Calculated properties

Formula & Symmetry & Theory & Result \\
\hline
AlInZnSe3S & P1 & HSE06 hybrid DFT & avg. distance from Se to its 3 NNs 2.491 Å \\
W2SeS2Te & P1 & r²SCAN+D3(BJ) & avg. distance from Se to its 3 NNs 2.533 Å \\
ordered VSe0.75S1.25 & Cm & r²SCAN+D3(BJ) & avg. distance from Se to its 3 NNs 2.494 Å; avg. distance from S to its 3 NNs 2.352 Å \\
ordered TiTe0.5Se2.5 & Pm & r²SCAN+D3(BJ) & avg. distance from Se to its 3 NNs 2.594 Å; avg. distance from Te to its 3 NNs 2.758 Å \\
francium silver copper selenide (FrAgCu2Se2) & C2/m & r2SCAN meta-GGA & avg. distance from Se to its 3 NNs 2.364 Å \\
Cu2NaPSe2S2 & Fmm2 & HSE06 hybrid DFT & avg. distance from Se to its 3 NNs 2.386 Å \\
ordered Sn2Se0.5S2.5 & Pm & r²SCAN+rVV10 & avg. distance from Se to its 3 NNs 2.712 Å; avg. distance from S to its 3 NNs 2.683 Å \\
SnZrHf2Se4S4 & C2/m & r²SCAN+rVV10 & avg. distance from Se to its 3 NNs 2.679 Å; avg. distance from S to its 3 NNs 2.574 Å \\
MgGa2Te3Se & P1 & DFT (PBEsol) & avg. distance from Se to its 3 NNs 2.491 Å \\
SnCd2Se3S & Cm & r2SCAN meta-GGA & avg. distance from Se to its 3 NNs 2.621 Å; avg. distance from S to its 3 NNs 2.511 Å \\
Pt2Zr2S2Te5Se & Cm & r²SCAN+D3(BJ) & avg. distance from Se to its 3 NNs 2.625 Å; avg. distance from Te to its 3 NNs 2.864 Å \\
SnGe3SeS2Te & Pm & r²SCAN+rVV10 & avg. distance from Se to its 3 NNs 2.572 Å; avg. distance from S to its 3 NNs 2.494 Å \\
SnHf2S4TeSe & Cm & r²SCAN+D3(BJ) & avg. distance from Se to its 3 NNs 2.675 Å; avg. distance from Te to its 3 NNs 2.924 Å \\
WMoSeS3 & Cm & r²SCAN+D3(BJ) & avg. distance from Se to its 3 NNs 2.522 Å; avg. distance from S to its 3 NNs 2.404 Å \\
Al4Se3SCl4 & P1 & HSE06+D3 & avg. distance from Se to its 3 NNs 2.426 Å \\
AlAgSiTe3Se & P1 & r2SCAN meta-GGA & avg. distance from Se to its 3 NNs 2.483 Å \\